Calculated properties

## clean (110) surface of tantalum, surface Ta atom (bonded to H and 10 Ta, and to 2 Si of the adsorbate; 0.1 Å above the adsorbate-free surface's top heavy atom) beside reacted trisilylamine (split into H3NSi3 (on Ta) and 6 × H (on Ta)), 0.81 nm⁻² coverage
RPBE ΔSCF on r2SCAN+rVV10 geometries results
remark: its lab check passed, but had no case like this; other products may be lower
Ta 4f7/2 BE (vs. EF, one-point calibration to experiment): 21.95 eV
Ta 4f7/2 binding energy shift relative to the substrate peak: 0.38 eV